* Al$_3$InGa$_2$As$_6$ in No. 1: DFT-r2SCAN mixing energy relative to In$_2$GaAs$_3$ and Al$_2$GaAs$_3$ in the Imm2 structure 4.144 meV/atom
* sillimanite (Al$_2$SiO$_5$) in No. 62, point defect $\mathrm{V_{Al}}^{×}$ (4-fold site), calculated in a cell of 32 atoms: DFT-r2SCAN average outward displacement of the defect's nearest neighbors 0.107 Å, greatest distance moved by any host atom 0.268 Å
* SnSi$_3$O$_8$ in No. 65, point defect $\mathrm{V_{O}}^{×}$ (next to 3 Si), calculated in a cell of 24 atoms: DFT-r2SCAN average outward displacement of the defect's nearest neighbors 0.000 Å, greatest distance moved by any host atom 0.141 Å
* ZnCd$_3$S$_4$ in No. 215, point defect $\mathrm{V_{S}}^{×}$, pure-element reservoirs, 32-atom supercell: DFT (LDA) (remark: doubtful: it includes the strain energy of another functional's geometry) formation energy 3.28 eV